DFT results

When BCl3 adsorbed on OH-terminated amorphous HfO2 (6.7 OH nm⁻²) (supercell area of 1.19 nm²) is calculated with transition-state theory on r²SCAN+rVV10 (remark: not checked against measurements; includes a surface proton's move; one patch of a glass that a learned potential made), the Arrhenius activation energy of molecular desorption (250 °C) is 2.16 eV, the log10 of the prefactor of molecular desorption in s⁻¹ (250 °C) is 17.3, the log10 of the rate constant of molecular desorption in s⁻¹ (150 °C) is -8.5, the log10 of the rate constant of molecular desorption in s⁻¹ (250 °C) is -3.5, the log10 of the rate constant of molecular desorption in s⁻¹ (350 °C) is -0.2 and the log10 of the rate constant of molecular desorption in s⁻¹ (450 °C) is 2.2.

We ran r²SCAN+rVV10 on a wurtzite-phase AlN (0001) layer between two grounded O-terminated IrO2 (100) contacts (tFE = 8 cation layers, rutile IrO2 strained to the FE lattice, monodomain) (remark: this method missed its lab check; an electrode reconstructed; an interface reacted; includes any change in the interface's bonding) and found that its change in the electron barrier on polarization switching (pointing away from the electrode minus toward it) is 0.30 eV, its change in the electron barrier on polarization switching (pointing away from the electrode minus toward it, scaled to a thick film) is 0.30 eV and its effective screening length is 0.010 Å.

We ran r²SCAN on an O atom (neighbours Ga at 1.86 Å (which has 4 O), Ga at 1.90 Å (4 O), Ga at 1.97 Å (3 O); 2.76 Å from the defect) at an O vacancy (charge +1; the missing O was bonded to 2 Ga and 1 Zn; nearest metals Ga at 1.8 Å, Zn at 2.0 Å, Ga at 2.7 Å, Ga at 3.2 Å and Ga at 3.7 Å) in amorphous oxide of Ga and Zn in the atomic ratio 5:1 (remark: a learned potential made the glass; this form is never the stable one in HSE06) and found that its net s spin on the atom (in its PAW sphere) is 0.009 electrons and its net p spin on the atom (in its PAW sphere) is 0.068 electrons.

We ran a mean-field microkinetic model on r²SCAN+rVV10//rev-vdW-DF2 (worse than guessing on published processes) on thermal ALD of TaSi2 on Si-terminated TaSi2(10-12) from Ta((CH3)3CN)(N(CH3)2)3, then SiCl4, then H2 (doses: 10 Pa for 2 s then 100 Pa for 10 s then 100 Pa for 10 s, with 5 s purges) (remark: this model missed its lab check; growth from the precursor alone may be false; the model has no sink for the precursor's carbon, so any that stays limits growth; saturation is unsure, as dense layers rebuild the surface; no growth of TaSi2, with solid Si3N4 favoured; that may be false, as this functional puts deposition too far uphill) and found that its net Si growth per cycle (100 °C) is 0.00 atoms/nm², its net Ta growth per cycle (100 °C) is 0.00 atoms/nm², its net Si growth per cycle (200 °C) is 0.00 atoms/nm² and its net Ta growth per cycle (200 °C) is 0.00 atoms/nm².

When the reaction [C4H10N]* + Hf(NMe2)4 → NMe2* + [C4H10N]Hf(NMe2)3 (Hf(NMe2)4 = tetrakis(dimethylamido)hafnium) at a full inhibitor layer of butylamine (bound by BuNH2 → C4H10N* + ½ H2; 6.1 per nm²), less one molecule per cell, on bare Cu(111) (1.48 nm² cell, gas at 10 Pa) is calculated with transition-state theory on r²SCAN+rVV10 (remark: not checked against measurements; a higher saddle may lie on the way; an inhibitor lifts off the surface, over an unknown barrier; from a constrained structure, not a true saddle; includes a rearrangement of the surface; the top may be a constrained point on the way into the layer; with estimated vibrations), the Arrhenius activation energy of the reaction from the adsorbed state (250 °C) is 1.93 eV, the log10 of the prefactor of the reaction from the adsorbed state in s⁻¹ (250 °C) is 9.9, the log10 of the rate constant of the reaction from the adsorbed state in s⁻¹ (250 °C) is -8.6, the log10 of the reverse rate constant in s⁻¹ (250 °C) is 7.1 and the log10 of the reaction probability per collision (250 °C) is -22.7.

We ran r²SCAN on titanium nitride (TiN) (Fm-3m, No. 225) (compression ∥ [110], all other σij = 0) and found that its Young's modulus (at small strain) is 484 GPa.

When migration of the N interstitial in titanium monosilicide (TiSi) (Pnma, No. 62) (at the highest-energy transition state for diffusion along [010], N coordinated by 1 Si and 2 Ti) is calculated with r²SCAN, the Bader charge of N is -1.89 e and the Bader volume of N is 11.8 Å³.

When a substrate-free Hf0.5Zr0.5O2 film with a thickness of 6 cation layers, cut parallel to the (100) plane of the polar Pca21 crystal (polarized along c, alternating planes of hafnium and zirconium, 2 oxygen per 26 Å² of each face exchanged one-to-one for NH) is calculated with r²SCAN on r²SCAN+rVV10 geometries (remark: not checked against measurements; sensitive to the arrangement of H), the vacuum level at the polarization's positive face minus that at its negative face is -0.17 eV.

When the etch step (*Si)2(*SiCl)Si• + XeF2(g) → (*Si)2(*SiCl)SiF + XeF(g) (the dangling bond taking F from XeF2) on dimerized Si(100)-(2×1) with one terminal Si-Cl bond per dimer atom (in-plane cell area of 1.18 nm²) is calculated with HSE06-D3(BJ)//r²SCAN+rVV10 with a CCSD(T) cluster correction (remark: not checked against measurements), the reaction energy (from the separated reactants to the separated products) is -3.18 eV, the reaction energy (from the separated reactants to the adsorbed products, before desorption) is -3.36 eV and the desorption energy of the gaseous product is 0.18 eV.

We ran ωB97X-D3(BJ) on the gas-phase reaction CoCp2 + Si(OH)(NH2)3 → Co(OSi(NH2)3)Cp + CpH (second reactant: a molecular model of a silanol on nitride; surface modeled: silicon nitride) and found that its H-C distance (new bond in the second product) is 1.11 Å and its H-C Mayer bond order (new bond in the second product) is 0.92.

We ran r²SCAN on HSE06 geometries on the point defect C_O in alpha-aluminum oxide (-1 charge state, S = 1/2, symmetry close to C2) and found that its net spin on all the Al atoms is 0.10 electrons, its net spin on all the C atoms is 0.74 electrons and its net spin on all the O atoms is 0.17 electrons.

When the reaction Ru(tmm)(CO)3 → Ru(tmm)(CO)2* + CO (Ru(tmm)(CO)3 = tricarbonyl(trimethylenemethane)ruthenium) at a full inhibitor layer of butyltrihydroxysilane (bound by Si(nBu)(OH)3 → SiC4H11O3* + H*; 2.8 per nm²) on methylated amorphous SiO2 with 2.8 × 10¹⁴ Si-CH3/cm² and 1.4 × 10¹⁴ OH/cm² (SiOCH model) (supercell area of 1.45 nm²) is calculated with rev-vdW-DF2//r²SCAN+rVV10 (remark: not checked against measurements; a surface atom is drawn up, over an unknown barrier; one patch of a glass that a learned potential made; the slab may have a lower form), the reaction energy (from the separated reactants to the adsorbed products) is 1.42 eV and the reaction energy (from the separated reactants to the separated products) is 1.42 eV.

When gaseous PF2⁺ (singlet, cation of: phosphorus difluoride) is calculated with ωB97X-D3(BJ), the Hirshfeld charge on the P atom is 0.94 e and the Hirshfeld charge on each F atom is 0.03 e.

When a Zn atom (bonded to 4 O; 2.60 Å from the defect) at interstitial H (charge -1; as a hydroxyl; nearest metals Zn at 2.3 Å, Ga at 2.3 Å, Zn at 2.6 Å, Zn at 2.7 Å and In at 2.7 Å) in In-Ga-Zn oxide (amorphous, 4:2:3 metal atomic ratio) is calculated with r²SCAN (remark: not checked against measurements; a learned potential made the glass; metals trap two of the electrons, and in HSE06 such forms are almost never as stable as charge +1; without the cell's charged background, about 0.2 eV higher per unit of positive charge; with the core hole its sign may differ), the initial-state Zn 1s binding-energy shift (relative to its element's mean in the defect-free film) is 0.42 eV and the initial-state Zn 1s binding-energy shift (relative to the same atom without the defect) is 0.40 eV.

When ZrCl4/C54-TiSi2(001), clean surface (0.64 intact molecules per nm²) is calculated with r²SCAN+rVV10 (remark: partly dissociated, with a bond stretched by over 18%; the thin slab distorts; the surface is metastable, as it has a lower form), the net Bader charge on the adsorbate is -1.16 e and the work function change on adsorption is 0.38 eV.

When a 4-layer stack of InSe in AbbA BccB AbbA BccB stacking (sites lettered from the bottom, anions in capitals, doped by two symmetric gates, carriers at 300 K, atoms held fixed) is calculated with rev-vdW-DF2 (remark: not checked against measurements), the share of the carriers on layer 1 from the bottom with 3×10¹³ holes per cm² is 0.20, the share of the carriers on layer 2 from the bottom with 3×10¹³ holes per cm² is 0.30, the share of the carriers on layer 3 from the bottom with 3×10¹³ holes per cm² is 0.31, the share of the carriers on layer 4 from the bottom with 3×10¹³ holes per cm² is 0.20, the share of the carriers on layer 1 from the bottom with 1×10¹³ holes per cm² is 0.17 and the share of the carriers on layer 2 from the bottom with 1×10¹³ holes per cm² is 0.33.